First-principles data

With HSE06-D3(BJ)//r2SCAN+rVV10, we obtain for the reaction La* + Cl* + NH3(g) → La(NH2)* + HCl(g) at a top La atom (originally bonded to 8 Cl) on (10-10) facet of LaCl3 (in-plane supercell area: 1.96 nm2) (remark: not checked against measurements) a ligand-uptake reaction energy of 1.27 eV.